First-principles data

transition-state theory on rev-vdW-DF2//r2SCAN+rVV10 gives Hf(NO3)4 adsorbed on a full inhibitor layer of butanethiol (bound by BuSH + OH* → C4H9S* + H2O; 3.3 per nm²), less one molecule per cell, on a-HfO2 (6.7 OH/nm²) (1.19 nm² cell) (remark: not checked against measurements; one patch of a glass that a learned potential made; with estimated vibrations) a kB T² d ln k_des/dT for molecular desorption at 250 °C of 1.37 eV, a log10 of the rate coefficient for molecular desorption in s⁻¹ at 150 °C of 3.0, a log10 of the rate coefficient for molecular desorption in s⁻¹ at 250 °C of 6.2 and a log10 of the rate coefficient for molecular desorption in s⁻¹ at 350 °C of 8.3.
rev-vdW-DF2//r2SCAN+rVV10 gives bis(ethylcyclopentadienyl)ruthenium adsorbed on a full inhibitor layer of aniline (bound by aniline → C6H6N* + ½ H2; 3.3 per nm²) on clean Ru(10-10) surface (0.92 nm² cell) (remark: not checked against measurements; crowded by its periodic images; its electronic state is in doubt; r2SCAN+rVV10's magnetism here may be an artefact) a molecular adsorption energy (negative if bound) of -0.91 eV.